hexagonal indium mononitride (P63mc), Zn_In at the (10-10) IDB* inversion domain boundary, q = -1; PBEsol on r²SCAN geometries (remark: not checked against measurements); E_seg at the site nearest the fault plane, negative for binding: -0.050 eV
gas-phase reaction CoCp(C2H4)(CO) → CoCp(C2H4) + CO; PBE0-D3(BJ); Co-C bond length to the leaving ligand in the reactant: 1.720 Å; total Wiberg-Mayer bond order to the dissociating ligand: 0.97; relaxed force constant of the dissociating bond: 337 N/m; q_Bader(LG), reactant (LG = leaving group): -0.19 e; unrelaxed electronic dissociation energy: 152 kJ mol⁻¹
Si (001) (2×1 phase, H-capped elsewhere), band of the scissor of AsH2 bonded to Ge (one mode per cell) at the reacting site after the step AsH3(g) → AsH2* + H* (at the two atoms of one dimer (bare Ge and bare Ge)), 2.4 nm² surface cell; PBEsol (remark: not checked against measurements; the product may have lower forms); IIR per cell (E ⊥ surface): 0.2 km/mol
CpH adsorbed on Al/Ni-terminated NiAl(110) precovered with 6.4 Al(CH3) per nm², supercell area of 0.94 nm²; RPBE//rev-vdW-DF2 (remark: the same calculation in rev-vdW-DF2 missed its lab check on clean surfaces; it binds differently on the clean surface); weakening of adsorption relative to the clean surface (positive if weaker): -0.39 eV